Q: What does HISS give for a Si vacancy near the interface of SiO2 on the polar faces of 4H-SiC (model 3) (3.2 Å into the 4H-SiC from interface 1, the Si face, (0001), of 4H-SiC against SiO2, at a site bonded to 4 C) (remark: one site in one model; the same calculation in HSE06 missed its lab check)?
A: The effective correlation energy U_eff at charge state -2 is 0.70 eV and the effective correlation energy U_eff at charge state -3 is 0.59 eV.